Simulation summary

Compound	Case	Method	Remark	C_Q(¹¹⁵In) [MHz]	EFG asymmetry parameter η
amorphous InGaZnO4 of low density (5.24 g/cm³)	In atom (bonded to 5 O at 2.00 to 2.33 Å), defect-free, quenched sample 5	r²SCAN	such values missed their lab check, which had only other elements; a learned potential made the glass	-325	0.33